DFT results

Within LDA, Ge1 Li2 Pb1 S4 (#121) (+2.4% axial strain in the [001] direction) is found to have a strain energy of 1.515 meV per atom and a σ (uniaxial, tension positive) of 0.984 GPa.
Within r2SCAN, ordered KSe0.5S0.5 (#186) (+3% biaxial strain parallel to (0001)) is found to have a strain energy of 8.212 meV per atom and a mean in-plane stress σ_∥ (positive = tensile) of 1.306 GPa.